1. α-cristobalite SiO$_2$(101) with a single-silanol density of 4.9 nm⁻², band of the bend of OH bonded to B (mixed with the B-O stretch of OH bonded to B; the 2nd highest in wavenumber of 3 such; one mode per cell) at the reacting site before the step B-O-H* + Hf(NMe2)4 → B-O-Hf(NMe2)3* + HNMe2 (earlier: BCl3 binds at O-H and loses Cl as HCl, then H2O replaces the grafted group's Cl with OH, releasing HCl (twice)), slab model with a cell area of 1.6 nm²: PBEsol (remark: not checked against measurements; rough, from few k-points) in-plane IR intensity per cell (x + y) 21 km/mol